Task: estimate the LAK with a full core hole on r2SCAN geometries result for an O atom (of a hydroxyl; neighbours In at 2.12 Å (which has 6 O), In at 2.14 Å (6 O); H at 0.980 Å; 0.98 Å from the defect) at interstitial H (charge +1; as a hydroxyl; nearest metals Ga at 2.5 Å, Ga at 2.5 Å, In at 2.7 Å, In at 2.7 Å and In at 3.0 Å) in InGaZnO4 (amorphous, quench rate = 3 K/ps) (remark: such values missed their lab check; a learned potential made the glass).
Answer: shift of the onset of the O K-edge absorption (relative to the same atom without the defect) 2.48 eV and shift of the centroid of the O K-edge absorption (relative to the same atom without the defect) 1.34 eV